Calculated properties

At the HSE06 on r²SCAN geometries level, an O atom (neighbours Ga at 1.93 Å (which has 4 O), Ga at 1.96 Å (4 O), Zn at 2.14 Å (4 O), In at 2.41 Å (5 O); 3.15 Å from the defect) at an O vacancy holding two H (charge 0; as two H on metals; the missing O was bonded to 2 In and 2 Zn; nearest metals Zn at 2.1 Å, In at 2.2 Å, Zn at 2.6 Å, In at 3.2 Å and Ga at 3.4 Å) in amorphous InGaZnO4 of low density (5.24 g/cm³) (remark: such values missed their lab check; a learned potential made the glass; includes a lasting rearrangement of the glass) shows a NQCC C_Q for ¹⁷O of -2.78 MHz and a quadrupole asymmetry parameter η of 0.64.